| formula | symmetry | theory | result |
|---|---|---|---|
| CsAu2As | Cmcm | r2SCAN+rVV10 | ΔHf -0.38 eV atom⁻¹ |
| EuK2Br4 | Pbam, No. 55 | r2SCAN+rVV10 shifted to the HSE06 gap | refractive index extrapolated to infinite wavelength 1.65; electronic part of the relative permittivity (εel) 2.72; refractive index at 589 nm 1.68; static electronic birefringence 0.019; double refraction for 589 nm light 0.026; Abbe coefficient 31 |
| Bi8Pd3Ca4 | P-4m2, No. 115 | r2SCAN+rVV10 | real part of the relative permittivity at 633 nm -12; Im(ε) at 633 nm 8.1 |
| ScZr3 | P63/mmc | DFT-r2SCAN | λ_dip (reflectance) 740 nm; reflectance at the dip minimum 57 % |
| CrMo4V8 | C2/m, No. 12 | DFT-r2SCAN | total magnetic moment per atom 0.00 μB per atom |
| RuRh6Ga | P4/mmm | DFT-r2SCAN | plasma frequency 5.37 eV; root mean square (RMS) electron velocity on the Fermi surface 4.61 ×10⁵ m/s; product of resistivity and mean free path 8.32 ×10⁻¹⁶ Ω m²; minimum plasma energy ħω_p 3.58 eV; maximum Drude plasma frequency 6.07 eV; resistivity × MFP along the best axis 6.61 ×10⁻¹⁶ Ω m² |
| SrZrAs2O8 | P-3m1, No. 164 | r2SCAN+SOC | hole-band spin splitting 0.00 meV; k-linear spin-splitting coefficient of the valence band 0.00 eV Å; spin splitting of the conduction band 0.00 meV; spin-splitting coefficient αCB 0.00 eV Å |
| PdYSb2 | P4/nmm, No. 129 | DFT-r2SCAN | shear modulus 29.7 GPa; elastic modulus 78.5 GPa; Poisson's coefficient ν 0.32; D_calc 7.74 g/cc; inverse volume compressibility 73.8 GPa; universal anisotropy 0.05 |
| Rb3Ba2NpO6 | C2/m | DFT-r2SCAN | DOS effective mass md* of the conduction band 7.0 mₑ; effective DOS Nc (T = 300 K) 4.6e+20 cm^-3; spacing of the two lowest conduction bands in the spin channel of the CBM 0.00 eV; energy of the opposite-spin conduction band minimum above the CBM 0.50 eV; hole effective mass 26 mₑ; valence band DOS mass 10 mₑ |
| CaPt2Sn | P63/mmc | DFT-r2SCAN | spectral width of the indefinite-permittivity range 0.00 eV; interband ε2 averaged over 800–2500 nm 27 |
| PuTlLi2O6 | R3, No. 146 | r2SCAN shifted to the HSE06 gap | theoretical onset energy in excess of the band gap Eg 0.43 eV; optical absorption edge at 10 μm⁻¹ (direct transitions only) 3.02 eV; coefficient of direct absorption for 589 nm light 0.00 per μm; photovoltaic efficiency limit of a 0.5 μm film from direct optical transitions 9.2 % |
| TiNaCsBr6 | P312, No. 149 | r2SCAN+rVV10 | average volume of cesium atoms by Bader partitioning 39.7 Å³; average volume of sodium atoms by Bader partitioning 9.3 Å³; average volume of titanium atoms by Bader partitioning 9.2 Å³; average volume of bromine atoms by Bader partitioning 40.4 Å³ |